First-principles data

Q: What does GLLB-SC give for PbMgPF (P4/nmm)?
A: The directionally averaged hole effective mass (harmonic mean) is 1.666 m₀.

Q: What does r²SCAN+D3(BJ) give for CTe$_2$ (Pbcn) (remark: doubtful)?
A: The directionally averaged hole effective mass (harmonic mean) is 0.394 m₀.

Task: estimate the GLLB-SC result for Cd$_3$Se$_5$TeZn$_3$ (P3m1).
Answer: directionally averaged hole effective mass (harmonic mean) 0.298 m₀

Q: What does r²SCAN+D3(BJ) give for C6HCl2N3O6 (C2) (at 1.5 GPa) (remark: doubtful)?
A: The directionally averaged hole effective mass (harmonic mean) is 4.045 m₀.

Task: estimate the r²SCAN result for CaGeO$_3$ wollastonite (P$\bar{1}$) (+1.6% isotropic strain within the (001) plane) (remark: doubtful).
Answer: directionally averaged hole effective mass (harmonic mean) 5.175 m₀

Q: What does HSE give for Ge$_3$S$_8$Sr$_2$ (C2/m) (remark: doubtful)?
A: The directionally averaged hole effective mass (harmonic mean) is 1.032 m₀.

Task: estimate the mBJ result for CaO$_2$ (Pna2$_1$) (remark: doubtful).
Answer: directionally averaged hole effective mass (harmonic mean) 4.427 m₀

Q: What does r²SCAN+D3(BJ) give for C$_{14}$H$_8$O$_2$ (P2$_1$/c) (under 1.5 GPa pressure) (remark: doubtful)?
A: The directionally averaged hole effective mass (harmonic mean) is 2.631 m₀.